Compound  Space group  Method  Result
NpIBrF  R3m  r2SCAN+rVV10  VB effective density of states at 300 K 2.2e+21 per cm³; splitting between the top valence band and the next same-spin band 0.00 eV; energy separation between the spin-up and spin-down valence-band maxima 1.00 eV
RbBe₂PuCl₈  R3̄  r2SCAN+rVV10 shifted to the HSE06 gap  n∞ 1.68; electronic part of the relative permittivity (εel) 2.83; n at 589 nm 1.70; zero-frequency electronic birefringence Δn(0) 0.013; birefringence at a wavelength of 589 nm 0.015; Abbe number 55
Ca₆Cu₂Si₇  C2/m  r²SCAN  C_abs/V of a small sphere in water (400–700 nm) 15 μm²/μm³; C_abs/V of a small sphere in water (700–1350 nm) 8.1 μm²/μm³
KLiWF₆  C2/c  r2SCAN+U shifted to the HSE06 gap  n∞ 1.47; electronic part of the relative permittivity (εel) 2.17; n at 589 nm 1.49; zero-frequency electronic birefringence Δn(0) 0.019; birefringence at a wavelength of 589 nm 0.021; energy at which direct absorption first reaches 1 per micrometre 6.07 eV
ThPt2Si2  P4/nmm  r²SCAN  per-atom electron population of the occupied Si(3p) states 2.8; centroid of the occupied Si 3p PDOS (EF = 0) -4.18 eV
Ba₂NpVO₆  Fm3̄m  r²SCAN  VB effective density of states at 300 K 4e+20 per cm³; splitting between the top valence band and the next same-spin band 0.00 eV; energy separation between the spin-up and spin-down valence-band maxima 0.16 eV
Rh₂SbO₆  P4₂/mnm  r²SCAN  average spin moment ms per Rh site including the moments it induces 0.49 Bohr magnetons
K₂BaNpF₈  I4̄m2  r²SCAN  calculated minimum direct energy gap 1.79 eV; calculated Eg^SOC 1.55 eV